Calculations on Ge substituting for As (site 3 of 3) in Ga8P5As3 (P1) (1 in 6) with DFT-r2SCAN (remark: doubtful) yield a substitution energy E_sub of 1.5 eV.

Calculations on Ge at the As position (next to 4 In) in AlIn3P3As (#160) (1 in every 6 substituted) with DFT-r2SCAN yield a substitution energy E_sub of 1.5 eV.